Calculations on melt-quenched amorphous Al<sub>0.45</sub>Si<sub>0.25</sub>Y<sub>0.25</sub>B<sub>0.05</sub>O<sub>x</sub> with r2SCAN with HSE06's shift (remark: a learned potential made the glass) yield a calculated Tauc bandgap E<sub>g</sub> of 6.19 eV and a real part of the refractive index at 633 nm of 1.693. Calculations on melt-quenched amorphous tin-arsenic-antimony-tellurium (10 at.% Sn, 20 at.% As, 40 at.% Sb and 30 at.% Te) with r2SCAN+rVV10 (remark: a learned potential made the glass) yield a ρ of 5.974 g cm⁻³, a Young's modulus E of 28.4 GPa, a ⟨CN⟩ of 2.93, a mean nearest-neighbour bond distance of 2.840 Å and a ΔE<sub>f</sub> of 0.0379 eV/atom. Calculations on melt-quenched amorphous Se<sub>0.76</sub>Ge<sub>0.24</sub> with r2SCAN+rVV10 (remark: a learned potential made the glass) yield a ρ of 4.117 g cm⁻³, a Young's modulus E of 13.7 GPa, a ⟨CN⟩ of 2.48, a mean nearest-neighbour bond distance of 2.376 Å and a ΔE<sub>f</sub> of -0.136 eV/atom. With DFT-r2SCAN, we obtain for a-Co<sub>0.88</sub>P<sub>0.12</sub> (remark: a learned potential made the glass) a ρ of 8.441 g cm⁻³, a ⟨CN⟩ of 12.3, a mean nearest-neighbour bond distance of 2.488 Å and a ΔE<sub>f</sub> of -0.00793 eV/atom. Calculations on melt-quenched amorphous Se<sub>0.62</sub>S<sub>0.23</sub>P<sub>0.15</sub> with r2SCAN with HSE06's shift (remark: a learned potential made the glass; this method failed a lab check: Tauc gap, between like materials) yield a calculated Tauc bandgap E<sub>g</sub> of 1.70 eV. Calculations on melt-quenched amorphous Al<sub>0.56</sub>Si<sub>0.26</sub>Ta<sub>0.18</sub>O<sub>x</sub> with DFT-r2SCAN (remark: a learned potential made the glass) yield a formation energy E<sub>f</sub> of -3.018 eV/atom. Calculations on melt-quenched amorphous silicon oxynitride (SiO<sub>1.53</sub>N<sub>0.313</sub>) with r2SCAN+rVV10 (remark: a learned potential made the glass) yield a ρ of 2.413 g cm⁻³, a Young's modulus E of 99.0 GPa, an avg. CN of cations of 3.98, a mean nearest-neighbour bond distance of 1.646 Å and a ΔE<sub>f</sub> of -2.57 eV/atom. With a learned potential, we obtain for melt-quenched amorphous arsenic-antimony-selenium (40 at.% As, 10 at.% Sb and 50 at.% Se) a ρ of 4.492 g cm⁻³, a total atomic number density of 33.14 atoms/nm³ and a ⟨r⟩ of 2.53. Calculations on melt-quenched amorphous silicon yttrium oxynitride (Si<sub>0.63</sub>Y<sub>0.37</sub>O<sub>1.167</sub>N<sub>0.432</sub>) with r2SCAN with HSE06's shift (remark: a learned potential made the glass) yield a calculated Tauc bandgap E<sub>g</sub> of 4.93 eV and a real part of the refractive index at 633 nm of 1.838. With r2SCAN with HSE06's shift, we obtain for melt-quenched amorphous As<sub>0.5</sub>Te<sub>0.3</sub>Sn<sub>0.15</sub>Sb<sub>0.05</sub> (remark: a learned potential made the glass) a real part of the refractive index at 1550 nm of 5.376. With r2SCAN+rVV10, we obtain for amorphous H42C23Si20N15 at 2.361 g/cm³ (remark: a learned potential made the glass) a Young's modulus E of 152 GPa, a ⟨CN⟩ of 3.71, a mean nearest-neighbour bond distance of 1.755 Å, a ΔE<sub>f</sub> of -0.282 eV/atom and a pressure (p) of 9.4 GPa. With r2SCAN with HSE06's shift, we obtain for amorphous P11Se89 (remark: a learned potential made the glass) a real part of the refractive index at 1550 nm of 2.643. Calculations on melt-quenched amorphous silicon boron aluminum oxynitride (Si<sub>0.7</sub>B<sub>0.21</sub>Al<sub>0.09</sub>O<sub>0.411</sub>N<sub>0.959</sub>) with r2SCAN+rVV10 (remark: a learned potential made the glass) yield a ρ of 2.637 g cm⁻³, a Young's modulus E of 166 GPa, an avg. CN of cations of 3.79, a mean nearest-neighbour bond distance of 1.680 Å and a ΔE<sub>f</sub> of -1.51 eV/atom. With r2SCAN+rVV10, we obtain for melt-quenched amorphous silicon calcium boron oxynitride (Si<sub>0.5</sub>Ca<sub>0.29</sub>B<sub>0.21</sub>O<sub>1.311</sub>N<sub>0.196</sub>) (remark: a learned potential made the glass) a ρ of 2.605 g cm⁻³, a Young's modulus E of 74.2 GPa, an avg. CN of cations of 4.44, a mean nearest-neighbour bond distance of 1.927 Å and a ΔE<sub>f</sub> of -2.76 eV/atom. Calculations on melt-quenched amorphous Si<sub>0.59</sub>La<sub>0.35</sub>B<sub>0.06</sub>O<sub>x</sub> with DFT-r2SCAN (remark: a learned potential made the glass) yield a dielectric constant κ (static) of 10.7. Calculations on amorphous Hf48Sr22Al20Ba10 oxide with DFT-r2SCAN (remark: a learned potential made the glass) yield a dielectric constant κ (static) of 14.0. With r2SCAN+D3, we obtain for melt-quenched amorphous S<sub>0.4</sub>Ge<sub>0.34</sub>Ga<sub>0.15</sub>Si<sub>0.11</sub> (remark: a learned potential made the glass) a formation energy E<sub>f</sub> of -0.245 eV/atom. With DFT-r2SCAN, we obtain for melt-quenched amorphous Nb<sub>0.47</sub>Ti<sub>0.47</sub>Si<sub>0.06</sub>O<sub>x</sub> (remark: a learned potential made the glass) a dielectric constant κ (static) of 25.1. With r2SCAN with HSE06's shift, we obtain for amorphous Ga28As22Sb5Se45 (remark: a learned potential made the glass) a real part of the refractive index at 1550 nm of 2.974. Calculations on melt-quenched amorphous S<sub>0.4</sub>Ge<sub>0.32</sub>As<sub>0.14</sub>Ga<sub>0.14</sub> with r2SCAN+D3 (remark: a learned potential made the glass) yield a formation energy E<sub>f</sub> of -0.253 eV/atom. With r2SCAN+rVV10, we obtain for amorphous Zr51Ti32Ba17 oxide (remark: a learned potential made the glass) a ρ of 4.905 g cm⁻³, a Young's modulus E of 95.5 GPa, an avg. CN of cations of 6.33, a mean nearest-neighbour bond distance of 2.235 Å and a ΔE<sub>f</sub> of -3.52 eV/atom. With r2SCAN with HSE06's shift, we obtain for melt-quenched amorphous As<sub>0.41</sub>Te<sub>0.32</sub>Ge<sub>0.27</sub> (remark: a learned potential made the glass) a real part of the refractive index at 1550 nm of 4.347. With DFT-r2SCAN, we obtain for melt-quenched amorphous In<sub>0.31</sub>Zn<sub>0.26</sub>Ge<sub>0.23</sub>W<sub>0.2</sub>O<sub>x</sub> (remark: a learned potential made the glass) a dielectric constant κ (static) of 14.4. With r2SCAN+rVV10, we obtain for melt-quenched amorphous Nb<sub>0.5</sub>La<sub>0.27</sub>Al<sub>0.23</sub>O<sub>x</sub> (remark: a learned potential made the glass) a ρ of 4.902 g cm⁻³, a Young's modulus E of 84.7 GPa, an avg. CN of cations of 5.88, a mean nearest-neighbour bond distance of 2.126 Å and a ΔE<sub>f</sub> of -3.19 eV/atom. Calculations on melt-quenched amorphous Te<sub>0.4</sub>As<sub>0.27</sub>Se<sub>0.25</sub>Si<sub>0.08</sub> with r2SCAN with HSE06's shift (remark: a learned potential made the glass; this method failed a lab check: Tauc gap, between like materials) yield a calculated Tauc bandgap E<sub>g</sub> of 0.869 eV. With r2SCAN+D3, we obtain for amorphous Ge25Si20Ga15S40 (remark: a learned potential made the glass) a formation energy E<sub>f</sub> of -0.274 eV/atom. Calculations on melt-quenched amorphous Te<sub>0.65</sub>S<sub>0.18</sub>Ge<sub>0.11</sub>Si<sub>0.06</sub> with r2SCAN with HSE06's shift (remark: a learned potential made the glass; this method failed a lab check: Tauc gap, between like materials) yield a calculated Tauc bandgap E<sub>g</sub> of 0.683 eV. With r2SCAN with HSE06's shift, we obtain for amorphous Ge20Sb12Se50Te18 (remark: a learned potential made the glass) a real part of the refractive index at 1550 nm of 3.055. With DFT-r2SCAN, we obtain for a-Cu<sub>0.5</sub>B<sub>0.21</sub>Al<sub>0.18</sub>Ti<sub>0.11</sub> (remark: a learned potential made the glass) a ρ of 6.288 g cm⁻³, a mean nearest-neighbour bond distance of 2.515 Å and a ΔE<sub>f</sub> of -0.0997 eV/atom. With r2SCAN+rVV10, we obtain for melt-quenched amorphous Se<sub>0.36</sub>S<sub>0.28</sub>Ga<sub>0.25</sub>Si<sub>0.11</sub> (remark: a learned potential made the glass) a ρ of 3.678 g cm⁻³, a Young's modulus E of 27.2 GPa, a ⟨CN⟩ of 2.96, a mean nearest-neighbour bond distance of 2.327 Å and a ΔE<sub>f</sub> of -0.552 eV/atom. Calculations on melt-quenched amorphous Si<sub>0.7</sub>Ge<sub>0.18</sub>B<sub>0.12</sub>O<sub>x</sub> with r2SCAN with HSE06's shift (remark: a learned potential made the glass) yield a calculated Tauc bandgap E<sub>g</sub> of 5.93 eV and a real part of the refractive index at 633 nm of 1.503. Calculations on amorphous B65Li27Al8 oxide with r2SCAN+rVV10 (remark: a learned potential made the glass) yield a ρ of 2.088 g cm⁻³, a Young's modulus E of 44.8 GPa, an avg. CN of cations of 3.51, a mean nearest-neighbour bond distance of 1.621 Å and a ΔE<sub>f</sub> of -2.58 eV/atom.